DFT results

According to DFT-PBEsol, the monoclinic LaBiO₄(001) surface [C2/c, no. 15] (film 4.1 angstroms in thickness) has a surface energy of 0.62 J/m2.

According to DFT-r2SCAN, the orthorhombic Ca₂CdBi₂(100) surface [Cmc2₁, no. 36] (film 9.5 angstroms in thickness) has a surface energy of 0.72 J/m2.

According to PET-OMat-S (machine-learned potential), the trigonal Cu₂AsCl(112̄0) surface [P3m1, no. 156] (film 5.0 angstroms in thickness) has a surface energy of 0.16 J/m2.

According to DFT-r2SCAN, the rhombohedral Ta₇Cr₆(101̄1) surface [R3̄m, no. 166] (film 4.2 angstroms in thickness) has a surface energy of 3.33 J/m2.

According to PET-OMat-S (machine-learned potential), the (110) surface of Hf5NbFe4 [P4/mmm] (6.6 Å film) has a surface energy of 1.99 J/m2.

According to DFT-PBEsol, the tetragonal LaRhNiSnSb(100) surface [P4/nmm, no. 129] (film 4.4 angstroms in thickness) has a surface energy of 1.08 J/m2.

According to PET-OMat-S (machine-learned potential), the Heusler MnFe₂Al(110) surface (film 6.0 angstroms in thickness) (remark: not the ground state) has a surface energy of 2.36 J/m2.

At the MACE-MPA-0+D3(BJ) (machine-learned potential) level, the orthorhombic Sr₃SSe₂(010) surface [Immm, no. 71] (film 6.1 angstroms in thickness) shows a surface energy of 0.54 J/m2.

At the SOGGA level, the triclinic RuP₃(001) surface [P1̄, no. 2] (film 18.1 angstroms in thickness) (remark: doubtful: it includes the strain energy of another functional's geometry) shows a surface energy of 2.00 J/m2.

According to HSE12s, the rhombohedral Ti₂SnN(112̄0) surface [R3m, no. 160] (film 9.2 angstroms in thickness) (remark: doubtful: it includes the strain energy of another functional's geometry) has a surface energy of 1.43 J/m2.

According to DFT-HSE06, the tetragonal BaMg₂AuSi(100) surface [I4mm, no. 107] (film 9.1 angstroms in thickness) (remark: doubtful: it includes the strain energy of another functional's geometry) has a surface energy of 0.87 J/m2.

According to DFT (LDA), the orthorhombic CaPd₂Sb(001) surface [Pnma, no. 62] (film 9.1 angstroms in thickness) (remark: doubtful: it includes the strain energy of another functional's geometry) has a surface energy of 1.21 J/m2.

According to DFT-HSE06, the monoclinic CsVCl₆(010) surface [C2/m, no. 12] (film 10.3 angstroms in thickness) has a surface energy of 0.03 J/m2.

According to DFT-PBEsol, the (110) surface of Mg3Sc4Ru [P4/mmm] (9.1 Å film) has a surface energy of 1.31 J/m2.

According to DFT-r2SCAN, the (110) surface of CaYAuSn [F-43m] (12.9 Å film) has a surface energy of 0.73 J/m2.

At the r2SCAN+SOC level, the tetragonal AuAlS₂(101) surface [P4₂/m, no. 84] (film 12.5 angstroms in thickness) (remark: doubtful: it includes the strain energy of another functional's geometry) shows a surface energy of 0.40 J/m2.

According to DFT-HSE06, the tetragonal ZrV₄Ru₅(110) surface [P4/mmm, no. 123] (film 4.2 angstroms in thickness) (remark: doubtful: it includes the strain energy of another functional's geometry) has a surface energy of 2.52 J/m2.

At the DFT-PBEsol level, the tetragonal Ga₂SnBi₂(101) surface [I4/mmm, no. 139] (film 7.5 angstroms in thickness) shows a surface energy of 0.41 J/m2.

At the PET-OMat-S (machine-learned potential) level, the cubic uranium dodecaboride(001) surface [Fm3̄m, no. 225] (film 3.7 angstroms in thickness) shows a surface energy of 3.35 J/m2.

At the DFT-PBEsol level, the tetragonal Ba₃LaAg₄(110) surface [P4/mmm, no. 123] (film 13.9 angstroms in thickness) shows a surface energy of 0.55 J/m2.

At the HSE12s level, the tetragonal MoRuAl(110) surface [I4mm, no. 107] (film 10.4 angstroms in thickness) (remark: doubtful: it includes the strain energy of another functional's geometry) shows a surface energy of 2.69 J/m2.

At the HSE03 level, the tetragonal SrRuIrGa₂(100) surface [I4̄m2, no. 119] (film 12.7 angstroms in thickness) (remark: doubtful: it includes the strain energy of another functional's geometry) shows a surface energy of 1.46 J/m2.

According to DFT-HSE06, the (010) surface of Mg2AgInS4 [Cm] (10.1 Å film) has a surface energy of 0.47 J/m2.

At the r2SCAN+SOC level, the rhombohedral In₂Ga₂PSb₃(112̄0) surface [R3̄m, no. 166] (film 7.9 angstroms in thickness) (remark: doubtful: it includes the strain energy of another functional's geometry) shows a surface energy of 0.36 J/m2.

At the DFT-HSE06 level, the orthorhombic K₂MgH₃F(010) surface [Immm, no. 71] (film 10.1 angstroms in thickness) shows a surface energy of 0.38 J/m2.

At the DFT-HSE06 level, the cubic Pd₆Zn₂B(111) surface [Fm3̄m, no. 225] (film 9.1 angstroms in thickness) (remark: doubtful: it includes the strain energy of another functional's geometry) shows a surface energy of 1.29 J/m2.

At the SevenNet-l3i5+D3(BJ) (machine-learned potential) level, the rhombohedral Sr₂YSbO₆(112̄0) surface [R3̄, no. 148] (film 11.7 angstroms in thickness) shows a surface energy of 1.37 J/m2.

According to DFT-r2SCAN, the rhombohedral YRh₂PdGa₄(112̄0) surface [R3̄m, no. 166] (film 8.4 angstroms in thickness) has a surface energy of 1.36 J/m2.

According to HSEsol, the (100) surface of SnPtO4 [Cmmm] (9.8 Å film) (remark: doubtful: it includes the strain energy of another functional's geometry) has a surface energy of 2.05 J/m2.

At the PET-OMat-S (machine-learned potential) level, the (001) surface of Pd8Cu3 [C2/m] (9.4 Å film) shows a surface energy of 1.69 J/m2.

At the BEEF-vdW level, the tetragonal SrGaAlSe₄(101) surface [P4/nbm, no. 125] (film 7.2 angstroms in thickness) (remark: doubtful: it includes the strain energy of another functional's geometry) shows a surface energy of 0.58 J/m2.

At the DFT-HSE06 level, the monoclinic Ba₂GeO₂S₂(010) surface [P2₁/m, no. 11] (film 6.1 angstroms in thickness) shows a surface energy of 0.28 J/m2.